Ga-site vacancy close to the Al2SiO5/GaN(0001) interface, GaN (000-1) N-face against Al2SiO5, interface 2, 4.1 Å into GaN, site bonded to 4 N; hybrid DFT (HSE06) (remark: one site in one model; the defect moves or rebonds away from this site; not converged with the cell's size; this method missed its lab check); +2/0 CTL referenced to the VBM of amorphous Al2SiO5 2.11 eV; EC − Et (+2/0, a-Al2SiO5) 3.61 eV